First-principles data

r2SCAN+rVV10 predicts that BN (space group P63/mmc) (layered hexagonal structure, in shear on (0001) along [1-100], other stresses relaxed) has a strain energy (at 8.8% shear strain) of 1.1 meV/atom, a strain energy (at 9.6% shear strain) of 1.2 meV/atom and a strain energy (at 10.5% shear strain) of 1.4 meV/atom.
DFT-r2SCAN gives niobium disilicide (space group P6_222) (C40 phase, pure shear stress on the (0001) plane in the [01-10] direction) a strain energy (at 1.4% shear strain) of 1.3 meV/atom, a strain energy (at 3.5% shear strain) of 8.1 meV/atom, a strain energy (at 7% shear strain) of 32.1 meV/atom, a strain energy (at 10.5% shear strain) of 71.3 meV/atom, a strain energy (at 14% shear strain) of 124.2 meV/atom and a strain energy (at 17.5% shear strain) of 188.0 meV/atom.
DFT-r2SCAN predicts that AuSn (space group P6_3/mmc) (NiAs-type, (10-10)[-12-10] shear, other stress components relaxed) (remark: past the first instability in r2SCAN) has a strain energy (at 31.5% shear strain) of 90.6 meV/atom, a strain energy (at 33.2% shear strain) of 99.1 meV/atom and a strain energy (at 35% shear strain) of 107.6 meV/atom.
DFT-r2SCAN predicts that an ordered alloy with As on 1 of 8 P sites in InP (space group F-43m) (neutral In8P7As cell of symmetry F-43m, in tension along [111], other stresses relaxed) has a strain energy (at 15% tensile strain) of 169.5 meV/atom, a strain energy (at 16.4% tensile strain) of 195.3 meV/atom, a strain energy (at 17.5% tensile strain) of 217.2 meV/atom, a strain energy (at 18.8% tensile strain) of 240.7 meV/atom and a strain energy (at 20% tensile strain) of 263.1 meV/atom.
DFT-r2SCAN predicts that trisilicon tetranitride (space group P31c) (α-Si3N4-type, shear system (0001)[11-20], remaining stresses relaxed to zero) (remark: the indices depend on the axes' setting, which may be turned 180° about c from the usual one) has a strain energy (at 21% shear strain) of 199.7 meV/atom, a strain energy (at 24.5% shear strain) of 273.4 meV/atom, a strain energy (at 28% shear strain) of 359.7 meV/atom, a strain energy (at 31.5% shear strain) of 458.5 meV/atom, a strain energy (at 35% shear strain) of 569.7 meV/atom and a strain energy (at 36.8% shear strain) of 630.4 meV/atom.
DFT-r2SCAN gives RuO2 (space group P42/mnm) (rutile-type structure, in tension along [110], other stresses relaxed) (remark: run without spin, though a magnetic state lies lower at the highest stress; past the first instability in r2SCAN) a strain energy (at 5% tensile strain) of 33.5 meV/atom, a strain energy (at 6.2% tensile strain) of 50.9 meV/atom, a strain energy (at 7.5% tensile strain) of 70.8 meV/atom, a strain energy (at 8.8% tensile strain) of 92.5 meV/atom and a strain energy (at 9.4% tensile strain) of 103.7 meV/atom.
DFT-r2SCAN gives RhSi (space group P213) (B20 structure, in shear on (001) along [100], other stresses relaxed) a strain energy (at 17.5% shear strain) of 108.4 meV/atom, a strain energy (at 18.4% shear strain) of 116.8 meV/atom, a strain energy (at 19.2% shear strain) of 124.6 meV/atom and a strain energy (at 21% shear strain) of 134.3 meV/atom.
DFT-r2SCAN predicts that CeO2 (space group Fm-3m) (fluorite-type structure, in shear on (001) along [100], other stresses relaxed) (remark: past the first instability in r2SCAN) has a strain energy (at 28% shear strain) of 174.1 meV/atom, a strain energy (at 31.5% shear strain) of 217.1 meV/atom, a strain energy (at 35% shear strain) of 263.1 meV/atom, a strain energy (at 38.5% shear strain) of 311.2 meV/atom, a strain energy (at 42% shear strain) of 360.7 meV/atom and a strain energy (at 45.5% shear strain) of 410.5 meV/atom.
DFT-r2SCAN gives zinc monoselenide (space group F-43m) (shear plane (111), shear direction [1-10], remaining stresses zero) a strain energy (at 1.4% shear strain) of 0.3 meV/atom, a strain energy (at 3.5% shear strain) of 2.0 meV/atom, a strain energy (at 7% shear strain) of 7.9 meV/atom, a strain energy (at 10.5% shear strain) of 17.6 meV/atom, a strain energy (at 14% shear strain) of 30.7 meV/atom and a strain energy (at 17.5% shear strain) of 47.0 meV/atom.
DFT-r2SCAN predicts that elemental ruthenium (space group Fm-3m) (under hydrostatic tension) (remark: run without spin, though a magnetic state lies lower at the highest stress; past the first instability in r2SCAN) has a strain energy (at 16% mean linear strain) of 1811.0 meV/atom and a strain energy (at 18% mean linear strain) of 2142.3 meV/atom.
DFT-r2SCAN predicts that an ordered alloy formed by replacing 1 out of every 16 Ge atoms with Mg in germanium (space group Fd-3m) (F-43m Ge15Mg cell, zero net charge, [111] tensile loading, transverse and shear stresses relaxed) has a strain energy (at 1% tensile strain) of 0.7 meV/atom, a strain energy (at 2.5% tensile strain) of 4.1 meV/atom, a strain energy (at 5% tensile strain) of 15.7 meV/atom, a strain energy (at 7.5% tensile strain) of 34.5 meV/atom, a strain energy (at 10% tensile strain) of 60.8 meV/atom and a strain energy (at 12.5% tensile strain) of 93.4 meV/atom.
DFT-r2SCAN predicts that scandium(III) nitride (space group Fm-3m) (under uniaxial tension along [100], all other stress components relaxed) has a strain energy (at 1% tensile strain) of 1.2 meV/atom and a strain energy (at 2.5% tensile strain) of 7.3 meV/atom.
DFT-r2SCAN predicts that an ordered alloy formed by replacing 1 out of every 16 W atoms with Al in wolfram (space group Im-3m) (W15Al (Pm-3m), neutral cell, [100] uniaxial tension with lateral and shear stresses relaxed) has a strain energy (at 15% tensile strain) of 270.1 meV/atom and a strain energy (at 17.5% tensile strain) of 330.5 meV/atom.
DFT-r2SCAN gives zirconium boride (space group P6/mmm) (AlB2-type crystal, [10-10] tensile test, cell otherwise free to relax) a strain energy (at 1% tensile strain) of 1.7 meV/atom, a strain energy (at 2.5% tensile strain) of 10.2 meV/atom, a strain energy (at 5% tensile strain) of 38.4 meV/atom, a strain energy (at 7.5% tensile strain) of 79.0 meV/atom, a strain energy (at 8.8% tensile strain) of 101.9 meV/atom and a strain energy (at 10% tensile strain) of 125.7 meV/atom.
DFT-r2SCAN gives an ordered alloy with B on 1 of 2 Al sites in AlN (space group P63mc) (wurtzite structure, neutral AlBN2 cell of symmetry Cm, B fills whole (0001) planes, in shear on (10-10) along [-12-10], other stresses relaxed) (remark: the cell distorts with no load, and only one orientation of that was followed; B has broken a bond, so the cell is no longer wurtzite) a strain energy (at 15.8% shear strain) of 47.3 meV/atom and a strain energy (at 17.5% shear strain) of 54.7 meV/atom.
DFT-r2SCAN gives boron monoarsenide (space group F-43m) (shear plane (110), shear direction [1-10], remaining stresses zero) a strain energy (at 42% shear strain) of 654.2 meV/atom, a strain energy (at 45.5% shear strain) of 738.8 meV/atom and a strain energy (at 49% shear strain) of 822.8 meV/atom.